## Mg3NSb in Pm-3m, +1.6% biaxial strain in the (001) plane, other dimensions held
vdW-DF-cx results
strain energy per atom: 5.217 meV/atom
average in-plane stress (tensile positive): 2.925 GPa

## monoclinic Al<sub>3</sub>Ga<sub>2</sub>Sb<sub>2</sub>As<sub>3</sub> in Cm, no. 8, -0.5% (001) biaxial strain
r²SCAN results
strain energy per atom: 0.496 meV/atom
average in-plane stress (tensile positive): -0.635 GPa

## sphalerite-type cadmium telluride, -1% (111) biaxial strain
GGA-PBEsol results
strain energy per atom: 1.730 meV/atom
average in-plane stress (tensile positive): -0.741 GPa

## HfZr2TiO8 in I-42m, +2% biaxial strain in the (001) plane
r2SCAN+D3(BJ) results
strain energy per atom: 13.98 meV/atom
average in-plane stress (tensile positive): 9.989 GPa

## orthorhombic aluminum tetraoxycarbide (Al<sub>4</sub>CO<sub>4</sub>) in Cmc2<sub>1</sub>, no. 36, ε_[010] = -1%, uniaxial
r2SCAN+D3(BJ)-ATM results
strain energy per atom: 0.505 meV/atom
σ<sub>uniaxial</sub> (tensile > 0): -1.311 GPa

## Ruddlesden-Popper barium orthostannate in I4/mmm, no. 139, -1.6% (001) biaxial strain
GGA-PBEsol results
strain energy per atom: 5.411 meV/atom
average in-plane stress (tensile positive): -3.465 GPa

## tetragonal MgHg<sub>4</sub>STe<sub>4</sub> in I-4m2, no. 119, -0.75% (001) biaxial strain
GGA-PBEsol results
strain energy per atom: 0.448 meV/atom
average in-plane stress (tensile positive): -0.298 GPa

## CaFe2O4-type strontium indate, -2% (010) biaxial strain
PET-MAD-S 1.6+D3(BJ) (machine-learned potential) results
strain energy per atom: 8.806 meV/atom
average in-plane stress (tensile positive): -5.399 GPa

## In5SnSb3Te in P1, -3.6% uniaxial strain along [010]
r²SCAN results
strain energy per atom: 7.538 meV/atom
σ<sub>uniaxial</sub> (tensile > 0): -1.874 GPa

## tetragonal Al<sub>3</sub>P<sub>2</sub>As in I-4m2, no. 119, +1% (110) biaxial strain
PET-OMat-S (machine-learned potential) results
strain energy per atom: 1.570 meV/atom
average in-plane stress (tensile positive): 1.155 GPa

## wurtzite CdSe in P63mc, +2% biaxial strain in the (10-10) plane
TPSS results
strain energy per atom: 4.458 meV/atom
average in-plane stress (tensile positive): 1.256 GPa

## triclinic CsSnGaF<sub>6</sub> in P1, no. 1, ε_[001] = -3.6%, uniaxial
GGA-PBEsol results
strain energy per atom: 1.036 meV/atom
σ<sub>uniaxial</sub> (tensile > 0): -0.488 GPa